{"formula": "cubic ScPt(111)/rhombohedral Cs2O(0001) junction", "xc": "r²SCAN+rVV10", "remark": "this method failed a lab check: work of separation", "work of separation [J/m²]": 0.548}
{"formula": "monolayer ZrSe2 on Zn(10-10)", "xc": "r²SCAN+rVV10 with HSE06 band edges", "remark": "this method failed a lab check: a barrier's change between two contacts, against spectra", "Schottky barrier Φ_n [eV]": 0.264, "Schottky barrier Φ_p [eV]": 0.778}
{"formula": "C2/m Sb2AsS2(20-1) on Fdd2 Sr3P4(110)", "xc": "r²SCAN+rVV10", "work of separation [J/m²]": 0.675, "minimum atom–atom distance between film and substrate [Å]": 2.55, "interfacial dipole [eV]": 0.880}
{"formula": "Sc6SiS4", "sg": "Cmcm", "xc": "DFT (r2SCAN)", "mass of Mg taken up in step 1 relative to initial sample mass [%]": 3.1}
{"formula": "AlAs0.3125Sb0.6875/In0.1875Al0.4375Ga0.375Sb on In0.875Ga0.125As(001)", "xc": "HSE06 + SOC", "conduction band offset E_c(In0.1875Al0.4375Ga0.375Sb) − E_c(AlAs0.3125Sb0.6875) [eV]": 0.0708, "valence band offset E_v(AlAs0.3125Sb0.6875) − E_v(In0.1875Al0.4375Ga0.375Sb) [eV]": -0.522, "calculated energy gap of AlAs0.3125Sb0.6875 [eV]": 1.47, "calculated energy gap of In0.1875Al0.4375Ga0.375Sb [eV]": 1.01}
{"formula": "Fm-3m Au(111) on I4/mmm Ba4As2O(001)", "xc": "r²SCAN+rVV10", "remark": "this method failed a lab check: work of separation", "work of separation [J/m²]": 1.33}
{"formula": "amorphous Hf0.7Al0.3O1.85/GaN insulator-semiconductor interface", "xc": "DFT (r2SCAN)", "remark": "a learned potential made the glass", "density of the insulating layer [g/cm3]": 7.59, "relative permittivity of the insulating film at optical frequencies": 3.76}
{"formula": "Nb3Hf on amorphous Al2O3", "xc": "r²SCAN with HSE06 band edges", "remark": "a learned potential made the glass; doubtful", "Schottky barrier Φ_p [eV]": 4.54}
{"formula": "orthorhombic Cu3Al(001)/cubic Cu(100) junction, coincidence cell 3", "xc": "r²SCAN+rVV10", "work of separation [J/m²]": 3.23, "minimum atom–atom distance between film and substrate [Å]": 2.39, "work function of Cu3Al minus that of Cu [eV]": 0.193}
{"formula": "film of cubic PbSe(100) on rhombohedral Ca2PI(10-14)", "xc": "r²SCAN+rVV10 with HSE06 band edges", "valence band offset E_v(PbSe) − E_v(Ca2PI) [eV]": 0.515, "conduction band offset E_c(PbSe) − E_c(Ca2PI) [eV]": -1.50}
{"formula": "PtSc on amorphous HfO2", "xc": "r²SCAN with HSE06 band edges", "remark": "a learned potential made the glass; doubtful", "Schottky barrier Φ_p [eV]": 4.36}
{"formula": "Zr6CuO", "sg": "P-1", "xc": "DFT (r2SCAN)", "average volume per atom [Å³ per atom]": 19.2}
{"formula": "orthorhombic CaMnO3(001)/cubic Cu3VS4(110) junction", "xc": "r²SCAN+rVV10", "work of separation [J/m²]": 0.992, "minimum atom–atom distance between film and substrate [Å]": 1.94, "interfacial dipole [eV]": 0.406}
{"formula": "P6/mmm YSi2(10-10) on P212121 BaSiO3(001)", "xc": "r²SCAN+rVV10 with HSE06 band edges", "remark": "this method failed a lab check: a barrier's change between two metals on one substrate", "Schottky barrier Φ_n [eV]": 1.96, "Schottky barrier Φ_p [eV]": 4.50}
{"formula": "I4/mcm Mo5Si3(110) on F-43m BeTe(110)", "xc": "r²SCAN+rVV10", "minimum atom–atom distance between film and substrate [Å]": 2.22, "interfacial dipole [eV]": 0.405}
{"formula": "cubic ZrW2(111)/monoclinic MnPS3(001) junction", "xc": "r²SCAN+rVV10", "remark": "this method failed a lab check: work of separation", "work of separation [J/m²]": 3.00}
{"formula": "R-3m NaScO2(10-14) on R3m InGaZnO4(11-20)", "xc": "r²SCAN+rVV10", "work of separation [J/m²]": 1.28, "minimum atom–atom distance between film and substrate [Å]": 1.95, "interfacial dipole [eV]": -1.54}
{"formula": "film of hexagonal BaAgSb(11-20) on rhombohedral Al2O3(0001), coincidence cell 2", "xc": "r²SCAN+rVV10 with HSE06 band edges", "valence band offset E_v(BaAgSb) − E_v(Al2O3) [eV]": 4.00, "conduction band offset E_c(BaAgSb) − E_c(Al2O3) [eV]": -3.84}
{"formula": "film of orthorhombic RuAs2(010) on orthorhombic InVO4(011)", "xc": "r²SCAN+rVV10 with HSE06 band edges", "valence band offset E_v(RuAs2) − E_v(InVO4) [eV]": 2.60, "conduction band offset E_c(RuAs2) − E_c(InVO4) [eV]": -1.05}
{"formula": "tetragonal TiAl(101)/monoclinic La2Si2O7(100) junction", "xc": "r²SCAN+rVV10", "minimum atom–atom distance between film and substrate [Å]": 1.94, "interfacial dipole [eV]": 2.60}
{"formula": "monoclinic Cu2SiSe3(010)/cubic InAs(110) junction", "xc": "r²SCAN+rVV10", "work of separation [J/m²]": 0.492, "minimum atom–atom distance between film and substrate [Å]": 2.38, "interfacial dipole [eV]": 0.297}
{"formula": "I41/amd HfSiO4(100) on F-43m ZnTe(110)", "xc": "r²SCAN+rVV10 with HSE06 band edges", "valence band offset E_v(HfSiO4) − E_v(ZnTe) [eV]": -3.90, "conduction band offset E_c(HfSiO4) − E_c(ZnTe) [eV]": 1.35}
{"formula": "I-42d CaGeN2(110) on R-3m RbTmO2(0001), fit 2", "xc": "r²SCAN+rVV10 with HSE06 band edges", "remark": "4f levels left out", "valence band offset E_v(CaGeN2) − E_v(RbTmO2) [eV]": -1.99, "conduction band offset E_c(CaGeN2) − E_c(RbTmO2) [eV]": -3.10}
{"formula": "C49-TiSi2/AlGaSb2(001) interface", "xc": "r²SCAN with HSE06 band edges", "remark": "this method failed a lab check: a barrier's change between two contacts on one III–V crystal; this method failed a lab check: a barrier's change between two nitrides or other such compounds on Si or Ge", "Schottky barrier Φ_n [eV]": 0.450, "Schottky barrier Φ_p [eV]": 0.398}
{"formula": "cubic Cu(110)/rhombohedral NiBr2(0001) junction", "xc": "r²SCAN+rVV10", "minimum atom–atom distance between film and substrate [Å]": 2.52, "interfacial dipole [eV]": -0.398}
{"formula": "Mo0.5W0.5Te2 on MoTeSe", "xc": "HSE06 with r²SCAN's spin-orbit shift", "calculated energy gap of MoTeSe [eV]": 1.59, "calculated energy gap of Mo0.5W0.5Te2 [eV]": 1.29}
{"formula": "R-3m SmSI(0001) on F-43m GaAs(110)", "xc": "r²SCAN+rVV10 with HSE06 band edges", "remark": "4f levels left out", "valence band offset E_v(SmSI) − E_v(GaAs) [eV]": -1.62, "conduction band offset E_c(SmSI) − E_c(GaAs) [eV]": 0.249}
{"formula": "Ni3FeSe4", "sg": "P-3m1", "xc": "DFT (r2SCAN)", "D_calc [g/cm3]": 6.90, "energy above the convex hull of competing phases [meV/atom]": 43, "E_coh per atom [eV atom⁻¹]": 3.91, "N(E_F) [per eV per atom]": 0.26}
{"formula": "Hf3Ru on amorphous HfSiO4", "xc": "DFT (r2SCAN)", "remark": "a learned potential made the glass; this method failed a lab check: effective work function on HfO₂", "Φ_m,eff [eV]": 3.94}
{"formula": "hexagonal TaB2(10-11)/cubic PbS(100) junction", "xc": "r²SCAN+rVV10", "remark": "this method failed a lab check: work of separation", "work of separation [J/m²]": 1.01}
{"formula": "tetragonal IrO2(101)/monoclinic Al2O3(100) junction", "xc": "r²SCAN+rVV10", "minimum atom–atom distance between film and substrate [Å]": 1.81, "interfacial dipole [eV]": 0.684}
{"formula": "tetragonal CuAl2(101)/orthorhombic ZnCl2(100) junction, coincidence cell 2", "xc": "r²SCAN+rVV10", "remark": "this method failed a lab check: work of separation", "work of separation [J/m²]": 0.800}